First-principles data

## single Ag adatom on β-Si3N4(10-10) with 4.5 NH2 and 4.5 NH per nm², unreacted with the surface
PBEsol results
remark: the same calculation in r2SCAN+rVV10 missed its lab check
adatom binding energy Eb, free-atom reference (positive = bound): 0.54 eV